1. the gas-phase dissociation AlCl2(dmae)⁻ → AlCl2 + dmae⁻, dmae: 2-dimethylaminoethoxo: ωB97M-V//ωB97X-D3(BJ) (remark: not checked against measurements; the ion is at best metastable; a dipole-bound anion wouldn't show in this basis) dissociation energy at 0 K 3.93 eV
2. gas-phase dissociation NiCpF⁻ → NiCp⁻ + F: ωB97M-V//ωB97X-D3(BJ) (remark: not checked against measurements; the double hybrid and the other functionals disagree; a ground state's spin is unsure) dissociation energy at 0 K 5.73 eV
3. the gas-phase dissociation TiHF⁻ → TiF + H⁻: ωB97M-V//ωB97X-D3(BJ) (remark: not checked against measurements; a ground state's spin is unsure; spin-contaminated) dissociation energy at 0 K 2.76 eV
4. gas-phase dissociation TiH(NHMe)3⁻ → TiH(NHMe)2⁻ + NHMe: ωB97M-V//ωB97X-D3(BJ) (remark: not checked against measurements) dissociation energy at 0 K 3.73 eV
5. the gas-phase dissociation Se(NMe2)⁺ → Se + NMe2⁺: ωB97M-V//ωB97X-D3(BJ) (remark: not checked against measurements; a ground state's spin is unsure; the ion is taken intact, though it has a lower isomer) dissociation energy at 0 K 3.52 eV
6. anion dissociation (VBr4⁻ → VBr3 + Br⁻, gas phase): ωB97M-V//ωB97X-D3(BJ) (remark: not checked against measurements; unsure, as CCSD(T) disagrees) dissociation energy at 0 K 3.26 eV
7. gas-phase dissociation TiCp⁺ → Ti⁺ + Cp: ωB97M-V//ωB97X-D3(BJ) (remark: not checked against measurements; unsure, as CCSD(T) disagrees) dissociation energy at 0 K 4.57 eV
8. the gas-phase dissociation WO2(NMe2)⁺ → WO(NMe2) + O⁺: ωB97M-V//ωB97X-D3(BJ) (remark: not checked against measurements) dissociation energy at 0 K 12.99 eV
9. gas-phase dissociation FeCp(NH2)⁺ → FeCp⁺ + NH2: ωB97M-V//ωB97X-D3(BJ) (remark: not checked against measurements; a structure keeps a stray imaginary mode) dissociation energy at 0 K 2.76 eV
10. the gas-phase dissociation Al(O2CH)⁺ → Al⁺ + O2CH: ωB97M-V//ωB97X-D3(BJ) (remark: not checked against measurements) dissociation energy at 0 K 2.81 eV
11. gas-phase dissociation Mo(PMe3)2⁺ → Mo(PMe3) + PMe3⁺: ωB97M-V//ωB97X-D3(BJ) (remark: not checked against measurements; a ground state's spin is unsure) dissociation energy at 0 K 4.85 eV
12. breakup of the free negative ion MoFCl5⁻ into MoCl5⁻ and F fragments: ωB97M-V//ωB97X-D3(BJ) (remark: not checked against measurements; far from the other functionals) dissociation energy at 0 K 3.27 eV
13. gas-phase dissociation ZnCl2(NCMe)⁺ → ZnCl2 + MeCN⁺, NCMe: acetonitrile: ωB97M-V//ωB97X-D3(BJ) (remark: not checked against measurements) dissociation energy at 0 K 2.89 eV
14. gas-phase dissociation RhCp(cod)⁻ → RhCp⁻ + cod, cod: 1,5-cyclooctadiene: ωB97M-V//ωB97X-D3(BJ) (remark: not checked against measurements; the ion is at best metastable) dissociation energy at 0 K 2.61 eV
15. the gas-phase dissociation SnMe(NH2)2⁻ → SnMe(NH2) + NH2⁻: ωB97M-V//ωB97X-D3(BJ) (remark: not checked against measurements) dissociation energy at 0 K 2.75 eV
16. gas-phase dissociation WOF4(NHMe2)⁺ (in loosely held pieces) → WOF3(NHMe2) + F⁺: ωB97M-V//ωB97X-D3(BJ) (remark: not checked against measurements) dissociation energy at 0 K 13.20 eV
17. [Ir(SiH3)]⁻ → SiH3 + Ir⁻ (gas phase): ωB97M-V//ωB97X-D3(BJ) (remark: not checked against measurements) dissociation energy at 0 K 3.41 eV
18. gas-phase dissociation GeMe2Cl2⁻ → GeMeCl2⁻ + CH3: ωB97M-V//ωB97X-D3(BJ) (remark: not checked against measurements) dissociation energy at 0 K 1.11 eV
19. gas-phase dissociation iPrCp⁺ (rearranged) → C5H4⁺ (SMILES [C]1C=CC=C1) + iPr, parent molecule: isopropylcyclopentadienyl radical: ωB97M-V//ωB97X-D3(BJ) (remark: not checked against measurements) dissociation energy at 0 K 5.87 eV
20. gas-phase unimolecular decomposition of the GaF(OH)2 cation to Ga(OH)2 + F⁺: ωB97M-V//ωB97X-D3(BJ) (remark: not checked against measurements) dissociation energy at 0 K 11.39 eV
21. gas-phase dissociation SiI(OMe)2⁺ → SiI(OMe)⁺ + OCH3: ωB97M-V//ωB97X-D3(BJ) (remark: not checked against measurements) dissociation energy at 0 K 5.03 eV
22. the gas-phase dissociation InH(NH3)⁺ → In(NH3)⁺ + H: ωB97M-V//ωB97X-D3(BJ) (remark: not checked against measurements) dissociation energy at 0 K 0.59 eV
23. C2H4 neutral loss (NiCl2(C2H4)⁻ → NiCl2⁻, gas phase): ωB97M-V//ωB97X-D3(BJ) (remark: not checked against measurements) dissociation energy at 0 K 0.43 eV
24. the gas-phase dissociation AlCl(NMe2)2⁻ → AlCl(NMe2) + NMe2⁻: ωB97M-V//ωB97X-D3(BJ) (remark: not checked against measurements) dissociation energy at 0 K 3.62 eV